Computed values

TiNbSi2As2 (space group P4mm, tetragonal) / r2SCAN / Im ε_inter at ħω = 0.5 eV: 18 / Im ε_inter at ħω = 0.75 eV: 17 / Im ε_inter at ħω = 1 eV: 19 / Im ε_inter at ħω = 1.25 eV: 16 / Im ε_inter at ħω = 1.5 eV: 13 / Im ε_inter at ħω = 2 eV: 19
Sr3SnS4 (space group I4/mmm, tetragonal) / r²SCAN+rVV10 / bulk modulus K: 56 GPa
HfTe (space group P-6m2, hexagonal) / r2SCAN / 450 nm reflectance: 46 % / 550 nm reflectance: 43 % / 633 nm reflectance: 46 % / 650 nm reflectance: 46 %
Ni5Pt7 (space group Cmmm) / r2SCAN / ρ × λ (worst axis): 12.6 ×10⁻¹⁶ Ω m² / current spin polarisation P: 33 %
TeSe2 (space group P1) / r²SCAN+rVV10 / elastic modulus c45: -1.0 GPa / elastic modulus c46: -0.7 GPa / elastic modulus c56: 0.9 GPa
Y5PtGa2 (space group Pbam) / r2SCAN / real part of the relative permittivity at 633 nm: -2.8 / ε2 at 633 nm: 18
Hf6RuN (space group P-1, triclinic) / r2SCAN / dNN(Hf–N): 2.16 Å / dNN(Hf–Ru): 2.57 Å
Zn2NiSbO6 (space group P21/m) / r²SCAN+U / mean Bader charge on zinc atoms: 1.37 e / mean Bader charge on nickel atoms: 1.49 e / mean Bader charge on antimony atoms: 3.04 e / mean Bader charge on oxygen atoms: -1.21 e
gamma-TeO2 / r2SCAN / a-axis electron effective mass: 0.53 m_0 / b-axis electron effective mass: 0.78 m_0 / electron m* (∥ c): 0.97 m_0
AcGeRuO6 (space group P-31c) / r²SCAN shifted to the HSE06 gap / refractive index n (λ → ∞): 2.17 / electronic dielectric constant: 4.73 / refractive index at 589 nm: 2.30 / birefringence in the long-wavelength limit: 0.113 / refractive-index anisotropy at 589 nm: 0.162 / photon energy at which the direct absorption coefficient reaches 1 μm⁻¹: 2.70 eV
SrPd4Sn6 (space group I-42m, tetragonal) / r2SCAN / abs(CQ) for Pd: 27.1 MHz / Pd NQR frequency ν_NQR (highest line): 8.04 MHz
Mg2Co3Sb (space group R-3m, rhombohedral) / r2SCAN / E_form: 0.01 eV atom⁻¹
C5H18CeClO10 (space group P-1) / r²SCAN+rVV10 shifted to the HSE06 gap / n (λ = 589 nm, E at 13° to b): 1.51 / index of refraction at 13° to the a-axis for a wavelength of 589 nm: 1.53 / refractive index at 589 nm at 37° to the c axis: 1.57
Na2ZnGe (space group Cmcm) / r2SCAN / Im ε_inter at ħω = 3 eV: 14 / Im ε_inter at ħω = 5 eV: 4.9
MoMn2Ni9 (space group P4/mmm, tetragonal) / r2SCAN / plasma frequency ωp: 2.53 eV / vF,rms: 2.28 ×10⁵ m/s / product of resistivity and mean free path: 21.1 ×10⁻¹⁶ Ω m² / min. plasma freq.: 0.77 eV / Drude plasma energy (maximum over directions): 3.05 eV / resistivity × MFP along the best axis: 14.5 ×10⁻¹⁶ Ω m²
Ca3Ni6IrB2 (space group R-3m) / r2SCAN / 3d-projected local density of states at the Fermi level per eV per calcium atom: 0.22 / 3d-projected local density of states at the Fermi level per eV per nickel atom: 0.53 / 5d-projected local density of states at the Fermi level per eV per iridium atom: 0.79 / 2p-projected local density of states at the Fermi level per eV per boron atom: 0.28